| Crystal | Symmetry | Method | Incompressibility [GPa] | experiment |
|---|---|---|---|---|
| Y4P2Se3 | P-6m2, no. 187 | MACE-MPA-0 (machine-learned potential) | 55 | - |
| zinc blende indium antimonide | F-43m, no. 216 | PBEsol | 43 | bulk modulus 46.9 GPa |
| Sc2AlN3 | P4/mmm | r²SCAN | 222 | - |
| hafnium vanadium oxide (HfV3O8) | Immm, no. 71 | MACE-MPA-0 (machine-learned potential) | 217 | - |
| ReO3-type tungsten trioxide | - | LDA | 261 | WO3 (P21/c): bulk modulus 27 GPa |
| hafnium nickel silicide (HfNiSi) | F-43m, no. 216 | MACE-MPA-0 (machine-learned potential) | 163 | - |
| lead germanide (PbGe9) | Imm2, no. 44 | GFN1-xTB (tight binding) | 65 | - |
| Li-Mg compound Li3Mg | Fm-3m, no. 225 | PBE+D4 | 22 | - |
| strontium zirconium ruthenium oxide (Sr3Zr2RuO9) | P4/mmm, no. 123 | MACE-MPA-0 (machine-learned potential) | 154 | - |
| MnSnO4 | Cmmm | PBE | 193 | - |
| indium gallium aluminum oxide (InGaAl2O6) | R3, no. 146 | PBE | 191 | - |
| lithium zinc germanide (Li2ZnGe) | Cmcm, no. 63 | SevenNet-0 (machine-learned potential) | 34 | - |